When Sr(N₃)F (space group P2₁/m) is calculated with r²SCAN shifted to the HSE06 gap, the computed onset above band gap is 0.33 eV, the onset of direct absorption at 10 per μm is 6.09 eV, the direct absorption at 589 nm is 0.00 per μm and the efficiency of an ideal solar cell 0.5 μm thick by direct absorption is 0.0 %.